Simulation summary

With r²SCAN, we obtain for RbZr2N3 in P-3m1 a Wulff-averaged surface energy of 0.83 J/m², a fractional area of the dominant set of symmetry-equivalent faces on the Wulff polyhedron of 62 %, a particle flatness (Wulff model) of 1.71, an elongation of the crystal's equilibrium form of 1, a Wadell sphericity of the Wulff polyhedron of 0.81 and a formation energy E_f of 5 nm NPs of -1.385 eV atom⁻¹.